First-principles data

[rev-vdW-DF2] Si(110) slab with a single H atom adsorbed on every top-layer atom, band of the Si-H stretch of SiH bonded to three Si (one mode per cell) at the reacting site before the step Si-H* + HfCl4 → Si-HfCl3* + HCl, 1.3 nm² cell: mean length of the stretching bonds = 1.508 Å
[rev-vdW-DF2] dried amorphous SiO2 with strained, exposed Si sites and 1.4 free OH/nm², band of the symmetric Hf-Cl stretch of Cl bonded to Hf (one mode per cell) at the reacting site after the step O-H* + HfCl4 → O-HfCl3* + HCl, 1.5 nm² cell (remark: one small patch, and a learned potential made the glass; the product may have lower forms): mean length of the stretching bonds = 2.328 Å
[PBEsol] (0001)-oriented β-Si3N4 with 6.0 NH2 and 6.0 NH surface species per nm², band of the antisymmetric N-H stretch of weakly hydrogen-bonded NH2 bonded to Si (the higher in wavenumber of 2 such; one mode per cell) at the reacting site after the step Mo(CO)6 → Mo(CO)5* + CO, 1.5 nm² cell (remark: the product may have lower forms): mean length of the stretching bonds = 1.020 Å